Crystal	System	Functional	Remark	Quadrupole coupling C_Q of ¹⁷O [MHz]
InGaZnO4 in a low-density amorphous state at 4.75 g/cm³	O atom (bonded to 1 In and 2 Ga at 1.86 to 2.13 Å), pristine structure from quench run 3	LAK on r2SCAN geometries	such values missed their lab check; a learned potential made the glass	5.47